{"compound": "Mg3Zn3S2Se2Te2", "space_group": "C2", "method": "mBEEF", "remark": "doubtful: it includes the strain energy of another functional's geometry", "ΔH_mix relative to Mg3SSeTe (Imm2) and Zn3SSeTe (Imm2) [meV/atom]": -19.52}
{"compound": "MgZn5S2Se2Te2", "space_group": "C2", "method": "mBEEF", "remark": "doubtful: it includes the strain energy of another functional's geometry", "ΔH_mix relative to Mg3SSeTe (Imm2) and Zn3SSeTe (Imm2) [meV/atom]": -11.49}